DFT results

product complex of the gas-phase ligand exchange Pt(CH3)2(cod) + BCl3 → Pt(CH3)(cod)Cl + BCl2CH3, singlet; cod: 1,5-cyclooctadiene by ωB97X-D3(BJ) -> r(B–C) for the bond made in the reaction 1.55 Å, B-C Mayer bond order (bond formed by the reaction) 1.27